First-principles data

r2SCAN gives orthorhombic La3ZnGe3 (No. 44) an electron occupation of the 4s subshell per germanium atom of 1.4, a Ge 4s-band center vs. E_F (occupied states) of -8.59 eV, an electron occupation of the 4p subshell per germanium atom of 3.0 and a Ge 4p-band center vs. E_F (occupied states) of -2.49 eV.
r²SCAN+rVV10 gives monoclinic C5H9N3O (No. 14) an electron occupation of the 2p subshell per nitrogen atom of 3.6 and an occupied N 2p band center relative to the valence band maximum of -5.12 eV.